First-principles data

Task: estimate the r2SCAN+D3(BJ)-ATM result for the (100) surface of CuZn3Ga (space group #63) (8.6 Å film) (remark: doubtful).
Answer: density of states within about 0.2 eV of the Fermi energy 0.316 states/eV per atom